Calculated properties

The (001) surface of RhPt2Cu8 [C2/m] (11.1 Å film) was studied in vdW-DF-C09, where its computed band gap equals 0.00 eV.
Within r2SCAN+D3(BJ), the Mg4CuZn(100) surface [I422] (16.4 Å thick layer) is found to have a computed band gap of 0.00 eV.
the HfIrSn(110) surface [F-43m] (11.1 Å thick layer) was studied in optB88-vdW, where its computed band gap equals 0.00 eV.
La5AgZn4 [P4/mmm] was studied in PBEsol, where its computed band gap equals 0.00 eV.